First-principles data

At the optB86b-vdW level, In3Sc2Ca in P4/mmm (remark: doubtful: it includes the strain energy of another functional's geometry) shows a heat of formation of -0.46 eV atom⁻¹.

According to HSE, Zn3AuPt2 in P4/mmm has an average DOS within approximately ±0.2 eV of the Fermi level of 0.229 states/eV per atom, a Hill shear modulus of 45.33 GPa, a Young's modulus E in the Hill approximation of 123.9 GPa, a c11 of 230.3 GPa, a c12 of 112.0 GPa and a c13 of 139.1 GPa.

According to r2SCAN+rVV10, ordered Sn0.25Si0.75 in C2/m has a heat of formation of 0.13 eV atom⁻¹.

At the r²SCAN level, V2LaBaO5 in P4/mmm shows a mean atomic volume of 13.4 Å3/atom.